amorphous InGaZnO4, In atom (bonded to 6 O; 3.94 Å from the defect) at an O vacancy holding one H (charge +1; as H on metal; the missing O was bonded to 1 In, 2 Ga and 1 Zn; nearest metals Zn at 2.0 Å, Ga at 2.2 Å, In at 2.3 Å, Zn at 3.3 Å and Ga at 3.4 Å) by DFT-r2SCAN (remark: not checked against measurements; a learned potential made the glass; includes a lasting rearrangement of the glass; without the cell's charged background, about 0.2 eV higher per unit of positive charge; with the core hole its sign may differ) -> initial-state In 1s core-level binding energy shift relative to the In average in the defect-free film -0.13 eV, In 1s binding energy shift in the initial-state approximation, relative to the same atom without the defect -0.08 eV